the 180° domain wall on (21-30) in wurtzite CuI, an IDB* with a kink every 2½ cells, whose step moves those kinks, at +3% biaxial strain across the polar axis
functional: r2SCAN+rVV10
mean bond length of Cu (inside a domain): 2.623 Å
mean bond length of Cu (at the wall): 2.637 Å
mean bond length of Cu (at the moving wall's transition state): 2.629 Å

180° wall between polar domains on the (21-30) plane of wurtzite CuBr, IDB* model, kink interval 2½ cells, step mechanism: kink motion, biaxial strain (in the plane perpendicular to the polarization axis): +3%
functional: r2SCAN+rVV10
mean bond length of Cu (inside a domain): 2.458 Å
mean bond length of Cu (at the wall): 2.472 Å
mean bond length of Cu (at the moving wall's transition state): 2.464 Å